DFT results

optB88-vdW//rev-vdW-DF2 predicts that the reaction Ru(CH2CHCHCH2)(PhEt)* → Ru(CH2CHCHCH2)* + PhEt* on Ru(10-15) (PhEt: ethylbenzene) (remark: this method puts whole depositions too far uphill) has a reaction energy for separately adsorbed reactants and products of -1.52 eV. optB88-vdW//rev-vdW-DF2 predicts that the reaction of adsorbed N(CH3)2 with adsorbed NH3 to form adsorbed HN(CH3)2 and NH2 on Mo(111) (remark: not checked against measurements) has a reaction energy for separately adsorbed reactants and products of -0.11 eV.